Compound & Symmetry & Functional & Isotropic shear modulus μ (Hill approximation) [GPa] & Aggregate Young's modulus Y (VRH) [GPa] & Elastic stiffness c11 [GPa] & Elastic stiffness c12 [GPa] & Elastic stiffness c13 [GPa] & Elastic stiffness c33 [GPa] \\
\hline
ordered RbNa₀.₅Li₀.₅Te & P4̄m2, #115 & PET-MAD-S 1.6 (machine-learned potential) & 10.35 & 26.28 & 35.56 & 8.32 & 14.04 & 27.39 \\